{"compound": "θ-Al2O3", "space_group": "C2/m", "system": "Si on Al's site, in its lowest form at each charge", "method": "HSE06", "remark": "not checked against measurements", "(−1/+1) CTL above the VBM [eV]": 6.20, "pressure coefficient of the energy separation from the VBM up to the (+1/-1) level [meV/GPa]": 18, "∂(E_CBM − ε(+1/-1))/∂P [meV/GPa]": 28}
{"compound": "ZrSiO4", "space_group": "I41/amd", "system": "(V_O + V_O) complex, lowest-energy configuration for each charge state", "method": "r²SCAN", "remark": "its two charges lie on unlike sites or axes; not checked against measurements", "(+1/+4) CTL above the VBM [eV]": 2.49, "pressure coefficient of the energy separation from the VBM up to the (+4/+1) level [meV/GPa]": -17, "∂(E_CBM − ε(+4/+1))/∂P [meV/GPa]": 44}
{"compound": "a vacancy of Se beside a vacancy of Se across the layer in free-standing monolayer GeSe (puckered)", "method": "r2SCAN+rVV10", "remark": "the same atoms are lower as another defect; an unsure charge correction; such values missed their lab check", "(−2/−1) CTL above the VBM [eV]": 1.82, "(−2/−1) CTL below the CBM [eV]": -0.21, "vacuum-referenced (-1/-2) charge transition level [eV]": -3.17}
{"compound": "YAG (Al5Y3O12)", "space_group": "Ia-3d", "system": "Cl_O center", "method": "DD-RSH-CAM", "remark": "a lower state may be missing; a charge may not be stable; the host's gap may be too wide; this method missed its lab check", "(0/+1) CTL above the VBM [eV]": 7.21, "(0/+1) CTL below the CBM [eV]": 0.88}
{"compound": "cubic Y2O3", "system": "Ag_Y center, substitutional site 8a, coordination number 6 with O ligands, mean bond length at the site 2.28 Å", "method": "DD-RSH-CAM", "remark": "less sure for a partly filled d or f shell; a charge may not be stable; the host's gap may be too wide", "(+1/+2) CTL above the VBM [eV]": 1.78, "(+1/+2) CTL below the CBM [eV]": 5.30, "(0/+1) CTL above the VBM [eV]": 1.91, "(0/+1) CTL below the CBM [eV]": 5.18}
{"compound": "diamond (C)", "system": "Cd_C center, lowest-energy configuration for each charge state", "method": "DD-r2SCAN", "(0/+1) CTL above the VBM [eV]": 1.80, "pressure coefficient of the energy separation from the VBM up to the (+1/0) level [meV/GPa]": 2, "∂(E_CBM − ε(+1/0))/∂P [meV/GPa]": 4}
{"compound": "ZrO2 (zirconium oxide)", "space_group": "Pca21", "system": "Rh_Zr center", "method": "DD-RSH-CAM", "remark": "less sure for a partly filled d or f shell", "(−2/−1) CTL above the VBM [eV]": 4.06, "(−2/−1) CTL below the CBM [eV]": 2.41, "(−3/−2) CTL above the VBM [eV]": 4.79, "(−3/−2) CTL below the CBM [eV]": 1.68}
{"compound": "zinc-blende GaP", "space_group": "F-43m", "system": "(N_P + V_P) complex, lowest-energy configuration for each charge state", "method": "DD-r2SCAN", "remark": "not checked against measurements", "(−1/+1) CTL above the VBM [eV]": 1.10, "pressure coefficient of the energy separation from the VBM up to the (+1/-1) level [meV/GPa]": -41, "∂(E_CBM − ε(+1/-1))/∂P [meV/GPa]": 23}
{"compound": "ZnInGaO4", "space_group": "R3m", "system": "Ba on Ga's site", "method": "DD-RSH-CAM", "remark": "a lower state may be missing; the host's gap may be too wide; this method missed its lab check", "(−1/0) CTL above the VBM [eV]": 2.53, "(−1/0) CTL below the CBM [eV]": 1.93}
{"compound": "Mo–S divacancy in freestanding monolayer 2H-MoS2", "method": "r2SCAN+rVV10+SOC", "remark": "such values missed their lab check", "(−2/−1) CTL above the VBM [eV]": 2.02, "(−2/−1) CTL below the CBM [eV]": -0.30, "vacuum-referenced (-1/-2) charge transition level [eV]": -4.10}
{"compound": "interstitial Ni in a-SiN:H with 20 at.% H", "system": "most stable site in each amorphous cell, cell-averaged", "method": "r²SCAN", "remark": "not checked against measurements; the glass is a bond-switching model", "(0/+1) CTL above the VBM [eV]": 1.68}
{"compound": "wurtzite AlN", "system": "Ge_N center, lowest-energy configuration for each charge state", "method": "r²SCAN", "remark": "not checked against measurements", "(0/+1) CTL above the VBM [eV]": 1.80, "pressure coefficient of the energy separation from the VBM up to the (+1/0) level [meV/GPa]": 8, "∂(E_CBM − ε(+1/0))/∂P [meV/GPa]": 34}